Computed values

crystal & system & theory & remark & result \\
\hline
hydrogen-passivated Ge(100)-2×1 surface with one hydrogen atom on each dimer atom & etch step (*Ge)2(*GeH)GeH + HF(g) → (*Ge)(*GeH)GeHF + *GeH (HF breaking the Ge-Ge back bond), computational cell spanning 1.28 nm² in the surface plane & rev-vdW-DF2//r2SCAN+rVV10 & not checked against measurements & energy change on adsorption of the intact reactant (negative if bound) -0.21 eV; ΔE (separated reactants → product) 0.40 eV \\
α-cristobalite SiO2(101) with 4.9 single silanols per nm² & etch step (*O)3SiF + HF(g) → (*O)2SiF2 + *OH (HF breaking the Si-O back bond, with a neighbouring group of the surface as the proton's relay), 1.63 nm² cell & rev-vdW-DF2//r2SCAN+rVV10 & not checked against measurements & energy of adsorption before the reaction step (negative if bound) -0.62 eV; ΔE$_{rxn}$ (separated reactants → product) 0.35 eV; energy of reaction at the most stable site found, referenced to the separated reactants -0.36 eV \\
chlorine-terminated Si(001)-2×1 surface & reaction AsH3(g) + Cl* → AsH2* + HCl(g) (exchange with a surface group; the two bonds swap partners) at a surface Ge atom next to Ge, cell cross-section 2.36 nm² parallel to the surface & rev-vdW-DF2//r2SCAN+rVV10 & not checked against measurements & energy of adsorption before reaction, with negative values for bound states -0.13 eV; overall reaction energy, from separated reactants to separated products -0.05 eV; energy of reaction from isolated reactants to adsorbed products, before any product desorbs 0.16 eV \\
hydroxylated (0001) surface of α-Al$_2$O$_3$ with a bridging OH density of 15.3 nm⁻² & reaction O-H* + ZrCl4 → O-ZrCl3* + HCl (first ligand exchange), cell cross-section 1.37 nm² parallel to the surface & RPBE//r2SCAN+rVV10 & not checked against measurements & energy of adsorption before reaction, with negative values for bound states -0.63 eV; reaction energy ΔE, separated reactants → separated products, at the most favorable site found -0.56 eV \\
GaAs(001)-β2(2×4), clean & reaction SiH4(g) → SiH3* + H* (dissociative adsorption; SiH3 goes to the As atom and H to the Ga atom) at a threefold atom at the trench's edge and the dimer atom that it bears (bare Ga and bare As), cell cross-section 2.55 nm² parallel to the surface & rev-vdW-DF2//r2SCAN+rVV10 & not checked against measurements & energy of adsorption before reaction, with negative values for bound states -0.29 eV; reaction energy ΔE, separated reactants → product -0.48 eV \\
bare AlN(000-1)-2×2 surface with Al adatoms & reaction Ga(CH3)3(g) → Ga(CH3)2* + CH3* (dissociative adsorption; Ga(CH3)2 goes to the N rest atom and CH3 to the Al adatom) at an adatom and the nearest rest atom (bare Al and bare N), cell cross-section 1.00 nm² parallel to the surface & rev-vdW-DF2//r2SCAN+rVV10 & not checked against measurements & energy of adsorption before reaction, with negative values for bound states -2.49 eV; reaction energy ΔE, separated reactants → product -3.18 eV \\
H-covered Si(001)-2×1 with unrebonded SB steps & reaction AsH3(g) + H* → AsH2* + H2(g) (exchange with a surface group; the two bonds swap partners) at a surface Si atom at a step's edge, 4.73 nm² cell & HSE06-D3(BJ)//r2SCAN+rVV10 & not checked against measurements & energy of adsorption before reaction, with negative values for bound states -0.33 eV; overall reaction energy, from separated reactants to separated products -0.44 eV; energy of reaction from isolated reactants to adsorbed products, before any product desorbs -0.48 eV; energy cost of desorbing the gaseous product from the surface 0.05 eV \\
a-Si$_3$N$_4$ with 4.3 NH$_2$/nm² and 4.3 NH/nm² & etch step (*N)3SiF + H2O(g) → (*N)2SiF(OH) + *NH (H2O breaking the Si-N back bond), reacting Si: initial d(Si-F) = 1.61 Å, d(Si-N) = 1.74, 1.74, 1.75 Å, 1.74 Å bond broken, 1.16 nm² supercell & HSE06-D3(BJ)//r2SCAN+rVV10 & not checked against measurements; one patch of a glass that a learned potential made; one site of one small amorphous model; the surface is metastable, as it has a lower form & energy change on adsorption of the intact reactant (negative if bound) -0.58 eV \\
clean amorphous HfO$_2$ surface & etch step HBr(g) → Br (on 1 Hf) + H (on 1 O) (HBr splitting its H-Br bond, starting over Hf and O), simulation cell with a 1.19 nm² cross-section parallel to the surface & ωB97M-V//r2SCAN+rVV10 & not checked against measurements; one patch of a glass that a learned potential made & energy of adsorption before the reaction step (negative if bound) -0.41 eV; ΔE$_{rxn}$ (separated reactants → product) -2.28 eV \\
H-covered 4H-SiC(000-1) & reaction AlCH3(g) + H* → AlH(CH3)* (insertion in a surface bond) at a surface C atom, cell cross-section 0.98 nm² parallel to the surface & HSE06-D3(BJ)//r2SCAN+rVV10 & not checked against measurements & energy of adsorption before reaction, with negative values for bound states -0.44 eV; reaction energy ΔE, separated reactants → product -1.87 eV \\
beta-ZrF$_4$ (100) & ligand transfer F* + BCl3 → Cl* + BFCl2, which hands Cl to a top Zr atom (originally bonded to 6 F; already with 2 Cl in place of as many F), simulation cell with a 1.54 nm² cross-section parallel to the surface & HSE06-D3(BJ)//r2SCAN+rVV10 & not checked against measurements & energy of adsorption before the reaction step (negative if bound) -0.48 eV; energy of reaction from the isolated reactants to the adsorbed products, without desorption 0.33 eV \\
chlorine-terminated Ge(001)-2×1 surface & reaction GeH4(g) + Cl* → H* + GeH3Cl(g) (exchange with a surface group; the two bonds swap partners) at a surface Sn atom next to Ge, cell cross-section 2.56 nm² parallel to the surface & ωB97M-V//r2SCAN+rVV10 with a CCSD(T) cluster correction & not checked against measurements & energy of adsorption before reaction, with negative values for bound states -0.22 eV; overall reaction energy, from separated reactants to separated products 0.15 eV; energy of reaction from isolated reactants to adsorbed products, before any product desorbs -0.18 eV; energy cost of desorbing the gaseous product from the surface 0.33 eV \\